{"compound": "orthorhombic Ag₄Nd₃Sn₄", "space_group": "No. 71", "method": "DFT (r2SCAN)", "remark": "4f moments left out", "net magnetization [μ_B/atom]": 0.00}
{"compound": "monoclinic AuIn₃O₆(11-2) surface", "space_group": "No. 12", "method": "DFT (r2SCAN)", "remark": "may be polar", "surface energy per unit area [J/m2]": 0.52}
{"compound": "NdPdAs", "space_group": "P63/mmc", "method": "DFT (r2SCAN)", "shear modulus of elasticity [GPa]": 43, "Young's modulus (Y) [GPa]": 115}
{"compound": "orthorhombic N₃TaTh", "space_group": "No. 62", "method": "r2SCAN+rVV10", "density [g/cm3]": 11.61, "signed distance to the hull of all other phases (positive above) [meV/atom]": -197, "cohesive energy [eV atom⁻¹]": 7.60}
{"compound": "YPd4Si2", "space_group": "P42/mnm", "system": "(201) surface", "method": "DFT (r2SCAN)", "E_vac − E_F [eV]": 4.17}
{"compound": "tetragonal CaLi₂O₄Si", "space_group": "No. 121", "method": "evGW0", "calculated E_g [eV]": 8.99}
{"compound": "orthorhombic BiIn₂Te₃", "space_group": "No. 71", "method": "RPBE", "remark": "on (001)", "zero-charge potential calculated with the RPBE functional [V]": -0.52, "areal double-layer capacitance C_dl from DFT-RPBE [μF/cm²]": 16.1}
{"compound": "cubic Ga₇O₁₆Sr₆(100) surface", "space_group": "No. 220", "method": "RPBE", "RPBE-calculated oxygen adsorption energy ΔE_O* [eV]": 0.55}